DFT results

BaLa₂O₄ (space group Cmcm) | MGGAC | calculated largest E_g near the Fermi energy: 3.231 eV | calculated HOMO-LUMO gap: 3.231 eV